1. Al2Si2O7 [C2/c, No. 15], at 300 K: r2SCAN lattice thermal conductivity within one 100 nm grain (a) 10 W/(m K), lattice thermal conductivity within one 100 nm grain (b) 10 W/(m K), lattice thermal conductivity within one 100 nm grain (c) 11 W/(m K)
2. Na3NbO4 [C2/m]: r2SCAN strongest infrared line 657 cm-1, strongest infrared line's intensity 648 km/mol, total infrared intensity 4729 km/mol, highest polar longitudinal frequency 775 cm-1